DFT results

We ran r2SCAN meta-GGA on the Ti_Ru + N_i defect complex in Ru in P6_3/mmc (96-site supercell, 3.36 Å apart, sharing 3 host neighbours, N beside 6 Ru) (remark: not checked against measurements) and found that its binding energy (positive if they attract) is 0.173 eV.
When the Co_Cu–Cl_Cu defect pair in Cu in Fm-3m (108-site supercell, 2.37 Å apart, on lattice sites 2.53 Å apart, sharing 4 host neighbours) is calculated with r2SCAN meta-GGA (remark: this method missed its lab check on indium's pairs in Cu and Ag; a lower filling of the d orbitals may be missing), the binding energy (positive if they attract) is 0.023 eV.
When the Cu_Mo + C_i defect complex in Mo in Im-3m (108-site supercell, 1.89 Å apart, sharing 4 host neighbours, C beside 5 Mo) is calculated with PBEsol on rescaled r²SCAN geometries (remark: not checked against measurements; the interaction reaches far, so further shells and periodic images may matter), the binding energy (positive if they attract) is 0.807 eV.